Simulation summary

* LaZnSbO [P4/nmm]: r²SCAN shifted to the HSE06 gap computed onset energy in excess of the band gap Eg 1.45 eV, threshold energy for direct absorption of 10 per micrometer 2.70 eV, 589 nm absorption coefficient due to k-conserving transitions 2.1 per μm, limiting efficiency of a 0.5-micrometre-thick solar cell based on the direct absorption spectrum 3.7 %
* Sc2GaSi [P21/m]: r2SCAN meta-GGA interband ε2 averaged over 800–2500 nm 21
* CuMgMn3O8 [Cm]: r²SCAN+U C46 28.5 GPa
* HgCd3Se4 [Pmn21]: GW (G0W0@r²SCAN) computed bandgap 1.25 eV
* SrRhGa3 [P63/mmc]: r2SCAN meta-GGA average net Bader charge per Sr atom 1.30 e, average net Bader charge per Rh atom -0.83 e, average net Bader charge per Ga atom -0.16 e
* Ni4ZnSb [C2/m]: r2SCAN meta-GGA spectral reflectance R(λ) at 450 nm 40 %, spectral reflectance R(λ) at 550 nm 50 %, spectral reflectance R(λ) at 633 nm 57 %, spectral reflectance R(λ) at 650 nm 58 %
* ZrTiO4 [I41/a]: r2SCAN meta-GGA in-plane (ab) electron effective mass 1.8 m_0
* BaInAmO4 [P21/c]: r2SCAN meta-GGA Bader volume averaged over Ba sites 24.0 Å3, Bader volume averaged over In sites 11.3 Å3, Bader volume averaged over Am sites 18.6 Å3, Bader volume averaged over O sites 14.2 Å3
* Ra2PdO4 [I4/mmm]: r2SCAN meta-GGA unscreened free-carrier plasma energy ħω_p 3.57 eV, lowest principal unscreened plasma frequency 0.57 eV, lowest volume plasmon energy Ep 2.40 eV, width of the transparent region above the plasmon frequency 0.00 eV, solar-weighted absorptance of an optically thick sample 60 %, visible light transmittance of a 10 nm film 77 %
* Sr3MgRe2N6 [P-3m1]: r2SCAN meta-GGA E_hull 0.0 meV per atom, atomization energy per atom 5.13 eV per atom, calculated density 5.94 g/cm3, formation energy with SOC -0.875 eV per atom
* RhPdB [C2/m]: r2SCAN meta-GGA Fermi-level density of states 0.45 per eV per atom
* C15H13N3O4 [P21]: r²SCAN+rVV10 shifted to the HSE06 gap long-wavelength index of refraction 1.87, ε_inf 3.51, index of refraction at 589 nm 1.98, optical anisotropy Δn in the long-wavelength limit 0.506, refractive-index anisotropy at 589 nm 0.631, threshold energy for direct absorption of 1 per micrometer 2.67 eV